With r2SCAN, we obtain for CuMgV2O7 (P2/c, No. 13) a volume of 12.3 Å³ per atom.